formula; case; functional; remark; excess stress per surface in the direction of the 5.22 Å cell edge (positive values tensile) [N/m]; surface excess stress per side of the slab, at right angles to the 5.22 Å cell axis (negative if compressive) [N/m]; magnitude of the excess shear stress per face along the 5.22 Å cell edge [N/m]
slab model of the orthorhombic Pca21 HfO2 (011) surface (free-standing, 10 cation layers); uncapped clean surfaces, c-axis polar; r²SCAN+rVV10; "not checked against measurements; includes the effect of the field from its faces' net charge; it may have no barrier to the lower form; only metastable"; -2.19; 2.19; 0.52